DFT results

1. Ta2Nb2AsP3 (space group C2), -2% uniaxial strain along [100]: r²SCAN d_max from P to its first coordination shell 2.575 Å, mean transverse strain ε_trans 0.487 %
2. ruthenium tetraoxide (RuO4) (space group C2/c), at a pressure of 6 GPa: r2SCAN+rVV10 directionally averaged hole effective mass (harmonic mean) 1.525 mₑ